First-principles data

compound	symmetry	case	method	result
AlInO₃	C2/m	neutral In-on-Al antisite (InAl), 30-atom simulation cell	PBEsol	computed widest gap near the Fermi level 2.264 eV; computed gap between filled and empty levels 2.264 eV
boron nitride (BN)	P6̄m2	two-dimensional crystal, number of layers: 2	rev-vdW-DF2	mean distance to the nearest neighbour 1.450 Å; height between the outermost atoms 3.300 Å; mean spacing of the layers 3.300 Å